With r2SCAN+rVV10, we obtain for a free-standing (001) slab of polar orthorhombic (Pca21) HfO2 with 2 cation layers (c is the polar axis, F⁻ adsorption on the positive side and F-for-O substitution on the negative side, each at 1 per 26 Å², sides assigned from the as-cleaved polarization) (remark: not checked against measurements; the film left that phase as it relaxed, and what it became depends on the search) an effective coordination number in cation layer 1, counted from the positively polarized surface of 4.8 and an effective coordination number in cation layer 2, counted from the positively polarized surface of 5.9.
With r2SCAN+rVV10, we obtain for a freestanding (001)-oriented monoclinic ZrO2 (P21/c) thin film with a thickness of 6 cation layers (both surfaces substituted, each with 1 × (3 O → 2 N) per 27 Å²) (remark: not checked against measurements) an effective coordination number in cation layer 1 from the surface, averaged over both faces of 4.9, an effective coordination number in cation layer 2 from the surface, averaged over both faces of 5.9 and an effective coordination number in cation layer 3 from the surface, averaged over both faces of 6.8.
With r2SCAN+rVV10, we obtain for a freestanding (100)-oriented tetragonal Hf0.5Zr0.5O2 (P42/nmc) thin film with a thickness of 8 cation layers (indexed on a 3.6 × 3.6 × 5.2 Å cell, Hf and Zr in alternate planes, in-plane lattice relaxed, with areas as cut, bare) (remark: not checked against measurements; the film left that phase as it relaxed, and what it became depends on the search) an effective coordination number in cation layer 1 from the surface, averaged over both faces of 5.9, an effective coordination number in cation layer 2 from the surface, averaged over both faces of 6.7, an effective coordination number in cation layer 3 from the surface, averaged over both faces of 6.6 and an effective coordination number in cation layer 4 from the surface, averaged over both faces of 6.6.